Simulation summary

## Au2CuSn4 in C2/m, no. 12, +3% biaxial strain in the (010) plane
r2SCAN results
strain normal to the (010) plane: -3.632 %

## SrAg2GeS2Se2 in P1, no. 1, -3% biaxial strain in the (010) plane
r2SCAN results
strain normal to the (010) plane: 5.023 %